DFT results

Compound & Symmetry & System & Functional & Lowest optical phonon at the zone centre (negative if imaginary) [cm⁻¹] \\
\hline
rutile-type IrO$_{2}$ & - & -2% uniaxial strain along [100] & PET-OMAD-S (machine-learned potential) & 159.7 \\
monoclinic CuPt$_{7}$Ge$_{2}$ & Cm & - & SevenNet-0 (machine-learned potential) & 32.68 \\